Calculated properties

formula & case & method & remark & result \\
\hline
splitting of a free WO3 molecule into neutral WO2 and O fragments & - & ωB97M-V//ωB97X-D3(BJ) & not checked against measurements; spin-contaminated & bond cleavage energy at 0 K 6.01 eV \\
tetragonal SnO2 (P42/mnm) with 6.25% of the Sn atoms replaced by Mo (1.7×10²¹ cm⁻³) & periodic array of neutral dopants, at the undoped r2SCAN lattice, no spin-orbit coupling & HSE06 on r2SCAN geometries & not checked against measurements & calculated mean energy of the lowest majority-spin Mo d level in the gap (above the valence band edge) 1.29 eV; calculated bottom of the lowest majority-spin Mo d level in the gap (above the valence band edge) 1.28 eV; calculated top of the lowest majority-spin Mo d level in the gap (above the valence band edge) 1.30 eV; filling of the lowest majority-spin Mo d level in the gap 100 %; share on Mo of the lowest majority-spin Mo d level in the gap 75 % \\
fluorosilicate glass (SiOF) with 7% F (modelled as Si36F8O68) & one NO molecule, at one cell's bottleneck, in a ring of 7 Si and 7 O atoms, centred 2.09 Å from the nearest atom of the undisturbed glass, closest contact O to O 2.61 Å & PBE0-D3(BJ) on r2SCAN+rVV10 geometries & not checked against measurements; the glass is a bond-switching model; the search can miss sites where the gas takes an electron or reacts & gas permeation barrier, taken as the maximum insertion energy along the easiest path through the glass with respect to the free gas 0.59 eV; energy barrier for diffusion along the easiest path through the glass (highest point minus lowest-energy site) 0.80 eV \\
InGaZnO4 (amorphous, low density, 5.24 g/cm³) & O atom (neighbours Zn at 1.90 Å (which has 3 O), Ga at 1.96 Å (5 O), In at 2.23 Å (5 O), In at 2.49 Å (5 O); 3.26 Å from the defect) at an O vacancy (charge +2; the missing O was bonded to 1 Ga and 2 Zn; nearest metals Zn at 2.1 Å, Zn at 3.1 Å, Zn at 3.3 Å, Zn at 3.4 Å and In at 3.4 Å), 1 eV broadening, energy scale calibrated to ZnO's measured peak & r2SCAN with a full core hole & not checked against measurements; a learned potential made the glass; includes a lasting rearrangement of the glass & cross section at the 1st of 2 maxima in the O K-edge NEXAFS spectrum 1.08 Mb; O K-edge absorption cross section at the 2nd of 2 peaks 0.65 Mb \\
one Sn atom on freestanding single-layer h-BN with an isolated N monovacancy & where it lands from above & r2SCAN+rVV10 & - & Bader charge on the Sn atom 0.25 e; Sn magnetic moment (Hirshfeld) 0.43 Bohr magnetons; total spin moment of the cell 1 Bohr magnetons; shortest Sn–B distance d_min 2.28 Å \\
Pt(MeCp)Me3 adsorbed on bare bixbyite Y2O3(111) & coverage 0.52 per nm², intact & r2SCAN+rVV10 & not checked against measurements; partly dissociated, with a bond stretched by over 18% & electronic adsorption energy ΔE_ads, exothermic negative -1.48 eV \\
gaseous Cr(acac)⁻ & septet, anion of: (acetylacetonato)chromium & PBE0-D3(BJ)//ωB97X-D3(BJ) & the triplet is spin-contaminated, so the true gap may differ much & electronic energy of the triplet relative to the septet 0.27 eV \\
P + Pd system (two neutral atoms in free space) & lowest electronic state found, positive if the Pd end is positive & scalar-relativistic r2SCAN & - & dipole moment μ at an interatomic distance of 0.6 Å 2.20 D; dipole moment μ at an interatomic distance of 0.7 Å 2.95 D; dipole moment μ at an interatomic distance of 0.8 Å 4.30 D; dipole moment μ at an interatomic distance of 0.9 Å -0.41 D; dipole moment μ at an interatomic distance of 1 Å -0.24 D; dipole moment μ at an interatomic distance of 1.1 Å 0.17 D \\